DFT results

Calculations on a defect pair of an interstitial O atom and a substitutional In impurity (O_i–In_Si) in diamond cubic Si (charge 0, spin 1/2, about Cs symmetry, nucleus: Si with 1 O at 1.62 Å, 2 Si at 2.30 Å and 1 In at 2.65 Å, with the most spin) with HSE06 (remark: the isotropic part lacks core polarization) yield a ²⁹Si HFC Axx (principal value of smallest magnitude) of -76.6 MHz, an intermediate-magnitude principal value of the ²⁹Si hyperfine tensor of -78.1 MHz and a ²⁹Si A-tensor eigenvalue of greatest magnitude of -190 MHz.
With HSE06, we obtain for a missing C atom (v_C) in beta-SiC (3C polytype, charge +1, spin 1/2, about Cs symmetry, nucleus: Si with 4 C at 1.88 to 1.89 Å, 5.44 Å from the atom with the most spin, mean of 4 alike) (remark: the isotropic part lacks core polarization) a ²⁹Si HFC Axx (principal value of smallest magnitude) of -8.35 MHz, an intermediate-magnitude principal value of the ²⁹Si hyperfine tensor of -8.63 MHz and a ²⁹Si A-tensor eigenvalue of greatest magnitude of -12.2 MHz.
Calculations on a defect pair of Sn substituting for Si and C substituting for Si (Sn_Si–C_Si) in α-quartz SiO2 (charge +1, spin 1/2, about C1 symmetry, nucleus: Si with 4 O at 1.61 to 1.62 Å, 4.22 Å from the atom with the most spin) with HSE06 (remark: the isotropic part lacks core polarization) yield a ²⁹Si HFC Axx (principal value of smallest magnitude) of 0.84 MHz, an intermediate-magnitude principal value of the ²⁹Si hyperfine tensor of 1.31 MHz and a ²⁹Si A-tensor eigenvalue of greatest magnitude of 1.32 MHz.
Calculations on interstitial Ti in β-Si3N4 (space group P63/m) (charge +1, spin 3/2, about S6 symmetry, nucleus: Si with 4 N at 1.71 to 1.76 Å, 2.82 Å from the atom with the most spin, mean of 6 alike) with HSE06 (remark: the isotropic part lacks core polarization) yield a ²⁹Si HFC Axx (principal value of smallest magnitude) of 0.57 MHz, an intermediate-magnitude principal value of the ²⁹Si hyperfine tensor of 0.74 MHz and a ²⁹Si A-tensor eigenvalue of greatest magnitude of -1.85 MHz.
With HSE06, we obtain for a vacancy of Si in Si2N2O (space group Cmc21) (charge +1, spin 1/2, about C1 symmetry, nucleus: Si with 1 O at 1.64 Å and 3 N at 1.70 to 1.72 Å, 1.64 Å from the atom with the most spin) (remark: the state is in doubt; the isotropic part lacks core polarization) a ²⁹Si HFC Axx (principal value of smallest magnitude) of 39.1 MHz, an intermediate-magnitude principal value of the ²⁹Si hyperfine tensor of 41.3 MHz and a ²⁹Si A-tensor eigenvalue of greatest magnitude of 43.4 MHz.